Task: estimate the r²SCAN+rVV10 result for monoclinic C₆H₈AgBrN₂ [P2₁/c].
Answer: layer thickness between outermost nuclei 7.44 Å, layer spacing in the crystal 6.18 Å and shortest contact between layers 2.34 Å

Task: estimate the r²SCAN+rVV10 result for SiAs [C2/m].
Answer: layer thickness between outermost nuclei 4.80 Å, layer spacing in the crystal 7.04 Å and shortest contact between layers 3.70 Å

Q: What does r²SCAN+rVV10 give for AgI [P4/nmm]?
A: The layer thickness between outermost nuclei is 3.82 Å, the layer strain when freed is -1.1 %, the layer spacing in the crystal is 6.44 Å and the shortest contact between layers is 4.11 Å.

Task: estimate the r²SCAN+rVV10 result for monoclinic SrTcBr₆ [C2/m].
Answer: layer thickness between outermost nuclei 3.67 Å, layer spacing in the crystal 5.54 Å and shortest contact between layers 3.76 Å

Task: estimate the r²SCAN+rVV10 result for rhombohedral Ba₈Rh₃S [R3̄m].
Answer: layer thickness between outermost nuclei 3.37 Å, layer strain when freed 0.2 %, layer spacing in the crystal 7.31 Å and shortest contact between layers 4.82 Å

Task: estimate the r²SCAN+rVV10 result for rhombohedral La₂FeSi [R3m].
Answer: layer thickness between outermost nuclei 3.70 Å, layer strain when freed 0.8 %, layer spacing in the crystal 7.66 Å and shortest contact between layers 4.35 Å

Task: estimate the r²SCAN+rVV10 result for UO2(OH)2 [Pbca].
Answer: layer thickness between outermost nuclei 3.24 Å, layer spacing in the crystal 4.92 Å and shortest contact between layers 1.77 Å

Q: What does r²SCAN+rVV10 give for monoclinic NaNb₂PS₁₀ [C2/c]?
A: The layer thickness between outermost nuclei is 10.62 Å, the layer spacing in the crystal is 12.41 Å and the shortest contact between layers is 3.22 Å.

Task: estimate the r²SCAN+rVV10 result for Nb3PoI7 [P3m1].
Answer: layer thickness between outermost nuclei 4.05 Å, layer strain when freed 0.0 %, layer spacing in the crystal 7.05 Å and shortest contact between layers 3.79 Å

Q: What does r²SCAN+rVV10 give for PaOBr2 [R3m]?
A: The layer thickness between outermost nuclei is 4.30 Å, the layer strain when freed is 0.0 %, the layer spacing in the crystal is 7.43 Å and the shortest contact between layers is 3.84 Å.

Task: estimate the r²SCAN+rVV10 result for monoclinic Ga₂AlTe₃ [C2/m].
Answer: layer thickness between outermost nuclei 5.48 Å, layer spacing in the crystal 7.70 Å and shortest contact between layers 4.05 Å

Task: estimate the r²SCAN+U+rVV10 result for V(CO3)2 [P-1].
Answer: layer thickness between outermost nuclei 2.29 Å, layer spacing in the crystal 4.81 Å and shortest contact between layers 3.02 Å

Q: What does r²SCAN+rVV10 give for tetragonal Ba₂RuRhGe₂ [P4̄m2]?
A: The layer thickness between outermost nuclei is 5.28 Å, the layer strain when freed is -0.8 %, the layer spacing in the crystal is 8.37 Å and the shortest contact between layers is 4.44 Å.

Q: What does r²SCAN+rVV10 give for monoclinic Ti₂IrS₆ [C2/m]?
A: The layer thickness between outermost nuclei is 3.02 Å, the layer spacing in the crystal is 5.96 Å and the shortest contact between layers is 3.56 Å.

Q: What does r²SCAN+rVV10 give for Cu2ZrS3 [P21/m]?
A: The layer thickness between outermost nuclei is 3.17 Å, the layer spacing in the crystal is 5.75 Å and the shortest contact between layers is 3.55 Å.

Q: What does r²SCAN+U+rVV10 give for MnInBr2Cl [P21/m]?
A: The layer thickness between outermost nuclei is 4.28 Å, the layer spacing in the crystal is 6.92 Å and the shortest contact between layers is 3.67 Å.